Calculated properties

1. Zn2PI (I-42d): DFT (r2SCAN) volume per atom 25.7 Å³ per atom
2. In3PTe3 (Cc, No. 9): DFT (r2SCAN) volume per atom 33.1 Å³ per atom
3. GaInAg2S4 (I-4, No. 82): HSE06+D3 volume per atom 22.3 Å³ per atom
4. Hg3BeS4 (I-42m): DFT (r2SCAN) volume per atom 22.4 Å³ per atom
5. MgSeO3 (Pnma, No. 62): HSE06+D3 volume per atom 11.0 Å³ per atom
6. AlKH2 (Cmcm, No. 63): DFT (r2SCAN) volume per atom 19.3 Å³ per atom
7. ScLiGeO4 (Pnma, No. 62): r2SCAN+U volume per atom 11.3 Å³ per atom
8. SnCdGeAsP (Pm, No. 6): hybrid DFT (HSE06) volume per atom 24.2 Å³ per atom
9. Mo2Fe2MgO8Cl2 (C2/m, No. 12): DFT (r2SCAN) volume per atom 16.4 Å³ per atom
10. Ti4ScN5 (R-3m, No. 166): DFT (r2SCAN) volume per atom 9.8 Å³ per atom
11. Ti3Li2O6 (Fddd, No. 70): DFT (PBEsol) volume per atom 9.2 Å³ per atom
12. BiLa2N (P4/nmm, No. 129): optB86b-vdW volume per atom 27.2 Å³ per atom
13. Ti5Fe7O18 (P1, No. 1): r2SCAN+U+rVV10 volume per atom 10.5 Å³ per atom
14. MoPr6O12 (R-3, No. 148): r2SCAN+rVV10 volume per atom 15.4 Å³ per atom
15. In3La2Ca (P4/mmm, No. 123): DFT (r2SCAN) volume per atom 30.1 Å³ per atom
16. Zn3CdSe4 (P-43m, No. 215): DFT (r2SCAN) volume per atom 24.2 Å³ per atom